Simulation summary

Q: What does DFT (PBE) give for the neutral carbon vacancy (site 4 of 5) in ordered Sn0.2Si0.8C (space group R3m) (30-atom supercell) (remark: doubtful)?
A: The total magnetic moment per cell is 0.125 μB and the largest atomic spin magnetic moment is 0.014 μB.

Q: What does r2SCAN+D3(BJ) give for sulfur-site bromine (site 1 of 3) in SnGeS3Se (space group P1) (1/18 substitution)?
A: The total magnetic moment per cell is 1 μB and the largest atomic spin magnetic moment is 0.158 μB.